crystal; case; method; remark; result
gaseous ReO2; name: rhenium dioxide; r2SCAN-D4//ωB97X-D3(BJ); not checked against measurements; "electron affinity (vertical) 2.26 eV; adiabatic electron affinity EA_ad 2.28 eV; VDE (anion) 2.32 eV"
gaseous RuO2I2; name: diiododioxoruthenium; CCSD(T)//ωB97X-D3(BJ); "not checked against measurements; probably a little low, as the bonds to iodine come out too short"; "electron affinity (vertical) 2.55 eV; VDE (anion) 3.10 eV"
gaseous Mo(CO)2; name: dicarbonylmolybdenum; CCSD(T)//ωB97X-D3(BJ); "not checked against measurements; a ground state's spin is unsure"; "electron affinity (vertical) 1.29 eV; adiabatic electron affinity EA_ad 1.46 eV"
gaseous GeMeI; name: iodo(methyl)germanium; CCSD(T)//ωB97X-D3(BJ); "not checked against measurements; probably a little low, as the bonds to iodine come out too short"; "electron affinity (vertical) 1.10 eV; VDE (anion) 1.38 eV"
gaseous RuI2(CO)4; name: tetracarbonyldiiodoruthenium; B2GP-PLYP-D3(BJ)//ωB97X-D3(BJ); "not checked against measurements; probably a little low, as the bonds to iodine come out too short"; "electron affinity (vertical) 0.86 eV; anion VDE (anion is a weakly bound complex of fragments) 3.19 eV"
gaseous TaI2; name: tantalum diiodide; CCSD(T)//ωB97X-D3(BJ); "not checked against measurements; a ground state's spin is unsure; probably a little low, as the bonds to iodine come out too short"; "electron affinity (vertical) 1.78 eV; VDE (anion) 1.87 eV"
gaseous AlH; name: aluminium monohydride; PBE0-D3(BJ)//ωB97X-D3(BJ); not checked against measurements; electron affinity (vertical) 0.30 eV
gaseous GeOI2; name: diiodooxogermanium; ωB97M-V//ωB97X-D3(BJ); "not checked against measurements; probably a little low, as the bonds to iodine come out too short"; "electron affinity (vertical) 1.53 eV; VDE (anion) 3.59 eV"
gaseous Co(CO)2; name: dicarbonylcobalt; PBE0-D3(BJ)//ωB97X-D3(BJ); "not checked against measurements; the double hybrid and the other functionals disagree"; electron affinity (vertical) 0.71 eV
gaseous SeI3; name: selenium triiodide; r2SCAN-D4//ωB97X-D3(BJ); "not checked against measurements; probably a little low, as the bonds to iodine come out too short"; "electron affinity (vertical) 2.89 eV; VDE (anion) 3.71 eV"
gaseous AlH2Cl; name: chlorodihydridoaluminium; r2SCAN-D4//ωB97X-D3(BJ); not checked against measurements; "electron affinity (vertical) 0.30 eV; adiabatic electron affinity EA_ad 0.77 eV; VDE (anion) 1.62 eV"
gaseous Cu(OH)2; name: dihydroxocopper; r2SCAN-D4//ωB97X-D3(BJ); "not checked against measurements; the double hybrid and the other functionals disagree"; "electron affinity (vertical) 2.03 eV; adiabatic electron affinity EA_ad 2.18 eV; VDE (anion) 2.67 eV"